Computed values

The (001) surface of TaPt (space group Pmma) (5.0 Å film) was studied in hybrid DFT (HSE06) (remark: doubtful: it includes the strain energy of another functional's geometry), where its surface energy equals 2.46 J/m².

Within PET-OMat-S (machine-learned potential), the (001) surface plane of tetragonal InAl8 (space group I4/mmm) (t_film = 8.0 Å) is found to have a surface energy of 0.74 J/m².

The (10-10) surface of Cd2HgO3 (space group R-3m) (4.9 Å film) was studied in r²SCAN+D4, where its surface energy equals 1.36 J/m².

Within hybrid DFT (HSE06), the (11-20) surface of UPt (space group R-3m) (5.7 Å film) (remark: doubtful: it includes the strain energy of another functional's geometry) is found to have a surface energy of 1.19 J/m².

The (010) surface plane of orthorhombic Rh6CuAl5 (space group Cmmm) (t_film = 18.8 Å) was studied in PET-MAD-S 1.6 (machine-learned potential), where its surface energy equals 2.31 J/m².

The (11-20) surface plane of hexagonal ScPdGa (space group P-6m2) (t_film = 6.5 Å) was studied in DFT-PBEsol, where its surface energy equals 1.72 J/m².

Within DFT-PBEsol, the (11-20) surface plane of rhombohedral Hf3N4 (space group R-3m) (t_film = 8.5 Å) is found to have a surface energy of 2.36 J/m².

Within hybrid DFT (HSE06), the (110) surface of NbPdSi (space group Pnma) (4.9 Å film) (remark: doubtful: it includes the strain energy of another functional's geometry) is found to have a surface energy of 2.30 J/m².

Within SOGGA, the (101) surface plane of tetragonal AgSn4 (space group P4/nbm) (t_film = 6.6 Å) (remark: doubtful: it includes the strain energy of another functional's geometry) is found to have a surface energy of 0.59 J/m².

Within r²SCAN+SOC, the (110) surface plane of tetragonal Pt4PdZn5 (space group P4/mmm) (t_film = 6.0 Å) (remark: doubtful: it includes the strain energy of another functional's geometry) is found to have a surface energy of 1.70 J/m².

The (11-20) surface of Cu3Al (space group P3m1) (4.0 Å film) was studied in rev-vdW-DF2 (remark: doubtful: it includes the strain energy of another functional's geometry), where its surface energy equals 1.55 J/m².

Within WC, the (110) surface plane of tetragonal MgY2 (space group P4/mmm) (t_film = 5.2 Å) (remark: doubtful: it includes the strain energy of another functional's geometry) is found to have a surface energy of 1.06 J/m².

The (001) surface plane of monoclinic MgZn2 (space group C2/c) (t_film = 7.2 Å) was studied in DFT-PBEsol, where its surface energy equals 0.58 J/m².

Within DFT-PBEsol, the (11-20) surface of Hg4ZnSe2Te3 (space group R3m) (6.6 Å film) is found to have a surface energy of 0.17 J/m².

Within hybrid DFT (HSE06), the (001) surface plane of cubic WRu12 (space group Im-3) (t_film = 10.7 Å) (remark: doubtful: it includes the strain energy of another functional's geometry) is found to have a surface energy of 2.99 J/m².

Within PET-MAD-S 1.6+D3(BJ) (machine-learned potential), the (11-20) surface plane of rhombohedral Cd3HgS2Se2 (space group R3m) (t_film = 6.3 Å) is found to have a surface energy of 0.50 J/m².

The (11-20) surface of In5NP3As (space group R3m) (4.1 Å film) was studied in WC (remark: doubtful: it includes the strain energy of another functional's geometry), where its surface energy equals 0.47 J/m².

Within DFT-PBEsol, the (100) surface of Cd5SSe4 (space group I-4m2) (6.4 Å film) is found to have a surface energy of 0.39 J/m².

The (110) surface plane of tetragonal Y5CuGa4 (space group P4/mmm) (t_film = 9.8 Å) was studied in PET-OMAD-S (machine-learned potential), where its surface energy equals 1.03 J/m².

The (110) surface plane of orthorhombic RuB2 (space group Pmmn) (t_film = 7.3 Å) was studied in DFT-PBEsol, where its surface energy equals 2.41 J/m².

Within PET-OMat-S (machine-learned potential), the (010) surface plane of orthorhombic NiAgIn2 (space group Imm2) (t_film = 6.5 Å) (remark: doubtful: the cell's symmetry or starting geometry may have kept it from a lower structure) is found to have a surface energy of 0.76 J/m².

Within PBEsol+D3(BJ), the (100) surface plane of tetragonal Na2TlPO4 (space group I-42m) (t_film = 11.2 Å) (remark: doubtful: it includes the strain energy of another functional's geometry) is found to have a surface energy of 0.80 J/m².

Within DFT (LDA), the (001) surface plane of cubic Ti3Zn2N (space group P4132) (t_film = 6.8 Å) (remark: doubtful: it includes the strain energy of another functional's geometry) is found to have a surface energy of 2.50 J/m².

Within DFT (r2SCAN), the (101) surface plane of tetragonal V4CrIr5 (space group P4/mmm) (t_film = 10.7 Å) is found to have a surface energy of 2.92 J/m².